DFT results

NiRu2Rh2 in C2/c by r2SCAN -> N_3d(EF) of Ni in states/(eV·Ni atom) 1.31, N_4d(EF) of Ru in states/(eV·Ru atom) 1.05, N_4d(EF) of Rh in states/(eV·Rh atom) 0.98
Au2In2Sn in Cmcm by r2SCAN -> N_5d(EF) of Au in states/(eV·Au atom) 0.079, N_5s(EF) of In in states/(eV·In atom) 0.085, N_5p(EF) of In in states/(eV·In atom) 0.31, N_5s(EF) of Sn in states/(eV·Sn atom) 0.072, N_5p(EF) of Sn in states/(eV·Sn atom) 0.47
La2Pd5Cu2 in P4/mmm by r2SCAN -> N_5d(EF) of La in states/(eV·La atom) 0.33, N_4f(EF) of La in states/(eV·La atom) 0.065, N_4d(EF) of Pd in states/(eV·Pd atom) 0.12, N_3d(EF) of Cu in states/(eV·Cu atom) 0.10
Zr6TiGa2 in P-62m by r2SCAN -> N_4d(EF) of Zr in states/(eV·Zr atom) 0.84, N_3d(EF) of Ti in states/(eV·Ti atom) 0.44, N_4s(EF) of Ga in states/(eV·Ga atom) 0.017, N_4p(EF) of Ga in states/(eV·Ga atom) 0.31
IrGeAs in P21/c by r2SCAN -> N_5d(EF) of Ir in states/(eV·Ir atom) 0.033, N_4s(EF) of Ge in states/(eV·Ge atom) 0.002, N_4p(EF) of Ge in states/(eV·Ge atom) 0.022, N_4s(EF) of As in states/(eV·As atom) 0.001, N_4p(EF) of As in states/(eV·As atom) 0.029
K2YPaSe4 in P2/m by r²SCAN+rVV10 -> N_4d(EF) of Y in states/(eV·Y atom) 0.31, N_6d(EF) of Pa in states/(eV·Pa atom) 0.62, N_5f(EF) of Pa in states/(eV·Pa atom) 1.90, N_4p(EF) of Se in states/(eV·Se atom) 0.033
Ti3AgC in Cmcm by r2SCAN -> N_3d(EF) of Ti in states/(eV·Ti atom) 1.10, N_4d(EF) of Ag in states/(eV·Ag atom) 0.11, N_2p(EF) of C in states/(eV·C atom) 0.063
Y2TiIr3 in P63/mmc by r2SCAN -> N_4d(EF) of Y in states/(eV·Y atom) 0.34, N_3d(EF) of Ti in states/(eV·Ti atom) 0.75, N_5d(EF) of Ir in states/(eV·Ir atom) 0.19
Ru2ZnSi in Cmcm by r2SCAN -> N_4d(EF) of Ru in states/(eV·Ru atom) 1.42, N_3d(EF) of Zn in states/(eV·Zn atom) 0.058, N_3p(EF) of Si in states/(eV·Si atom) 0.16
SnSbF6 in Fm-3m by r2SCAN -> N_5s(EF) of Sn in states/(eV·Sn atom) 0.91, N_5p(EF) of Sn in states/(eV·Sn atom) 0.017, N_5s(EF) of Sb in states/(eV·Sb atom) 0.061, N_5p(EF) of Sb in states/(eV·Sb atom) 0.24, N_2p(EF) of F in states/(eV·F atom) 0.082
ZrCoRhZn in F-43m by r2SCAN -> N_4d(EF) of Zr in states/(eV·Zr atom) 0.34, N_3d(EF) of Co in states/(eV·Co atom) 0.27, N_4d(EF) of Rh in states/(eV·Rh atom) 0.20, N_3d(EF) of Zn in states/(eV·Zn atom) 0.008
Sc2Rh4Ir2C in I4/mmm by r2SCAN -> N_3d(EF) of Sc in states/(eV·Sc atom) 0.17, N_4d(EF) of Rh in states/(eV·Rh atom) 0.57, N_5d(EF) of Ir in states/(eV·Ir atom) 0.53, N_2p(EF) of C in states/(eV·C atom) 0.10
Pd5Al in P-62m by r2SCAN -> N_4d(EF) of Pd in states/(eV·Pd atom) 0.69, N_3p(EF) of Al in states/(eV·Al atom) 0.20
Y4Sn2Sb in I-42d by r2SCAN -> N_4d(EF) of Y in states/(eV·Y atom) 0.93, N_5s(EF) of Sn in states/(eV·Sn atom) 0.005, N_5p(EF) of Sn in states/(eV·Sn atom) 0.089, N_5s(EF) of Sb in states/(eV·Sb atom) 0.005, N_5p(EF) of Sb in states/(eV·Sb atom) 0.060
HfTaGe in Pnma by r2SCAN -> N_5d(EF) of Hf in states/(eV·Hf atom) 0.50, N_5d(EF) of Ta in states/(eV·Ta atom) 0.61, N_4s(EF) of Ge in states/(eV·Ge atom) 0.008, N_4p(EF) of Ge in states/(eV·Ge atom) 0.11
Sb in Pm-3m by r²SCAN+rVV10 -> N_5s(EF) of Sb in states/(eV·Sb atom) 0.056, N_5p(EF) of Sb in states/(eV·Sb atom) 0.39